DFT results

Compound & Space group & Theory & Remark & Formation energy [eV per atom] \\
\hline
Ba$_4$CuAgIn$_2$O$_8$ & I4/mmm & MACE-MPA-0 (machine-learned potential) & - & -1.72 \\
Mn2Zr2CSn2 & I4/mmm & HSE & doubtful: it includes the strain energy of another functional's geometry & -0.36 \\
Mo$_2$VSe$_2$Te$_4$ & P3m1 & vdW-DF2 & - & -0.28 \\
Ag$_2$TiSSe$_2$ & Cmc2$_1$ & GGA-PBEsol & - & -0.55 \\
Ag$_7$Ga$_2$ & P$\bar{3}$m1 & GGA-PBEsol & - & -0.01 \\
ZrWSn2S8 & C2/m & LDA & doubtful: it includes the strain energy of another functional's geometry & -0.76 \\
LaAuTe$_2$ & R$\bar{3}$m & PET-MAD-S 1.6 (machine-learned potential) & - & -0.96 \\
NbSn$_2$Se$_4$Te$_2$ & P3m1 & r2SCAN+D3(BJ) & doubtful: it includes the strain energy of another functional's geometry & -0.26 \\